When F6 Ga1 K2 Li1 (Fm-3m) is calculated with GLLB-SC, the calculated smallest direct gap is 11.04 eV.
When C8H18N2Te4 (C2/m) (at 2 GPa) is calculated with DD-RSH-CAM, the calculated band gap is 1.13 eV.
When Al4 In1 P1 Sb4 (I-4) (at 1 GPa) is calculated with PBEsol, the volume is 27.6 Å³ per atom.
When N4 Nb1 O2 Sc2 Ta1 (Pm) is calculated with r2SCAN, the hole mass (harmonic mean over directions) is 1.138 m_e.
When Fe1 Mo3 (Pm-3n) (keeping the V3Fe lattice) is calculated with HISS, the bulk modulus is 564 GPa.
We ran EAM (force field) on Al1 Pd1 Ti1 (P6_3/mmc) and found that its shear modulus (Hill average) is 25.81 GPa, its Young's modulus (Hill average) is 70.85 GPa, its elastic constant C11 is 142.4 GPa, its elastic constant C12 is 80.09 GPa, its elastic constant C13 is 51.52 GPa and its elastic constant C33 is 182.3 GPa.
We ran PET-OMat-S (machine-learned potential) on Au2 Ge1 Mg1 S4 (Pmn2_1) and found that its bulk modulus is 14 GPa.
We ran TASK on Br1 I3 Rb2 (C2/m) (keeping the K2I3Br lattice) (remark: doubtful) and found that its mean electron effective mass is 1.37 electron masses.